Simulation summary

crystal  symmetry  method  result
Li2PtBr5  Cmcm, orthorhombic  r²SCAN+rVV10  E_exf per unit area 12.0 meV Å⁻²; E_exf per atom 49 meV/atom; exfoliation energy E_exf with the layer frozen at its bulk geometry 14.5 meV Å⁻²; monolayer density of states at the Fermi level 0.06 per eV per atom; work function of the layer 5.76 eV
NbPtSe4  Cm, monoclinic  r²SCAN+rVV10  E_exf per unit area 23.2 meV Å⁻²; E_exf per atom 83 meV/atom; monolayer density of states at the Fermi level 0.62 per eV per atom; vacuum potential jump across the isolated layer 0.14 eV; overall nucleus-to-nucleus thickness of the 2D sheet 3.49 Å
PbC10N2H8Br2  C2/m  r²SCAN+rVV10  E_exf per unit area 17.5 meV Å⁻²; E_exf per atom 39 meV/atom; IE (monolayer) 5.34 eV
BaSrAu  I4mm, tetragonal  r²SCAN+rVV10  E_exf per unit area 52.3 meV Å⁻²; E_exf per atom 270 meV/atom; monolayer density of states at the Fermi level 0.59 per eV per atom; vacuum potential jump across the isolated layer 0.15 eV; net magnetic moment of the monolayer 0.59 μB per formula unit
MgGa2S4  R-3m, rhombohedral  r²SCAN+rVV10  E_exf per unit area 15.9 meV Å⁻²; E_exf per atom 27 meV/atom; IE (monolayer) 5.77 eV; χ (monolayer) 3.92 eV; overall nucleus-to-nucleus thickness of the 2D sheet 9.06 Å
Mg2Al2Te5  P-3m1  r²SCAN+rVV10  E_exf per unit area 14.2 meV Å⁻²; E_exf per atom 24 meV/atom; IE (monolayer) 4.66 eV
YVSe2S2  P-1, triclinic  r²SCAN+rVV10  E_exf per unit area 16.3 meV Å⁻²; E_exf per atom 60 meV/atom; IE (monolayer) 6.59 eV; χ (monolayer) 5.25 eV
AgHgBr3  Cmc2_1, orthorhombic  r²SCAN+rVV10  E_exf per unit area 12.9 meV Å⁻²; E_exf per atom 38 meV/atom; IE (monolayer) 6.54 eV; χ (monolayer) 5.13 eV
Y(NH3)(BH4)3  Cmc21  r²SCAN+rVV10  E_exf per unit area 30.4 meV Å⁻²; E_exf per atom 45 meV/atom; exfoliation energy E_exf with the layer frozen at its bulk geometry 39.0 meV Å⁻²; vacuum potential jump across the isolated layer 4.12 eV
PbS  I4/mmm, tetragonal  r²SCAN+rVV10  E_exf per unit area 15.7 meV Å⁻²; E_exf per atom 69 meV/atom; exfoliation energy E_exf referenced to a more stable stacking sequence 28.8 meV Å⁻²; IE (monolayer) 4.61 eV
Nb2CSeS  P3m1, trigonal  r²SCAN+rVV10  E_exf per unit area 26.6 meV Å⁻²; E_exf per atom 50 meV/atom; monolayer density of states at the Fermi level 0.23 per eV per atom; vacuum potential jump across the isolated layer 0.61 eV; overall nucleus-to-nucleus thickness of the 2D sheet 5.77 Å
Hg2MoO4  P2_1/c, monoclinic  r²SCAN+rVV10  E_exf per unit area 36.8 meV Å⁻²; E_exf per atom 191 meV/atom; exfoliation energy E_exf with the layer frozen at its bulk geometry 46.2 meV Å⁻²; IE (monolayer) 7.36 eV
SnTaSe4  C2/c, monoclinic  r²SCAN+rVV10  E_exf per unit area 18.3 meV Å⁻²; E_exf per atom 62 meV/atom; monolayer density of states at the Fermi level 0.19 per eV per atom; work function of the layer 5.56 eV; overall nucleus-to-nucleus thickness of the 2D sheet 6.06 Å
LaCeGeCl2  P3m1  r²SCAN+rVV10  E_exf per unit area 15.6 meV Å⁻²; E_exf per atom 53 meV/atom; vacuum potential jump across the isolated layer 0.05 eV; overall nucleus-to-nucleus thickness of the 2D sheet 6.55 Å
NiTiTe2  Pmna, orthorhombic  r²SCAN+rVV10  E_exf per unit area 22.6 meV Å⁻²; E_exf per atom 70 meV/atom; monolayer density of states at the Fermi level 0.19 per eV per atom; monolayer band overlap 0.36 eV; work function of the layer 4.72 eV
AuSbO4  Cmmm  r²SCAN+rVV10  E_exf per unit area 31.1 meV Å⁻²; E_exf per atom 104 meV/atom; IE (monolayer) 7.78 eV
MnOCl  P2_1/m, monoclinic  r²SCAN+U+rVV10  E_exf per unit area 14.7 meV Å⁻²; E_exf per atom 31 meV/atom; IE (monolayer) 7.61 eV; χ (monolayer) 6.69 eV
C6H4N4O3Zn  P2_1/c, monoclinic  r²SCAN+rVV10  E_exf per unit area 18.4 meV Å⁻²; E_exf per atom 24 meV/atom; IE (monolayer) 6.04 eV; χ (monolayer) 2.81 eV
Nb2CS2  P-3m1  r²SCAN+rVV10  E_exf per unit area 25.7 meV Å⁻²; E_exf per atom 48 meV/atom; monolayer density of states at the Fermi level 0.29 per eV per atom; work function of the layer 5.79 eV; overall nucleus-to-nucleus thickness of the 2D sheet 5.62 Å
Pd2RhSe6  C2/m, monoclinic  r²SCAN+rVV10  E_exf per unit area 29.5 meV Å⁻²; E_exf per atom 117 meV/atom; exfoliation energy E_exf referenced to a more stable stacking sequence 41.2 meV Å⁻²; monolayer density of states at the Fermi level 0.55 per eV per atom; work function of the layer 5.73 eV
TiV2Se6  C2/m, monoclinic  r²SCAN+rVV10  E_exf per unit area 20.6 meV Å⁻²; E_exf per atom 70 meV/atom; exfoliation energy E_exf referenced to a more stable stacking sequence 22.4 meV Å⁻²; monolayer density of states at the Fermi level 0.26 per eV per atom; work function of the layer 5.52 eV
RhBi2  C2/m, monoclinic  r²SCAN+rVV10  E_exf per unit area 43.9 meV Å⁻²; E_exf per atom 177 meV/atom; monolayer density of states at the Fermi level 0.47 per eV per atom; work function of the layer 3.82 eV; overall nucleus-to-nucleus thickness of the 2D sheet 3.83 Å
PuHI2  R3m, rhombohedral  r²SCAN+rVV10  E_exf per unit area 15.1 meV Å⁻²; E_exf per atom 54 meV/atom; IE (monolayer) 5.36 eV; χ (monolayer) 4.66 eV
Ba8Pd3Cu  R-3m, rhombohedral  r²SCAN+rVV10  E_exf per unit area 32.9 meV Å⁻²; E_exf per atom 202 meV/atom; monolayer density of states at the Fermi level 0.78 per eV per atom; work function of the layer 2.53 eV; net magnetic moment of the monolayer 1.3 μB per formula unit